Computed values

β-trisilicon tetranitride, Hf_{Si} defect, neutral by r²SCAN => Hf off-site displacement Δr 0.14 Å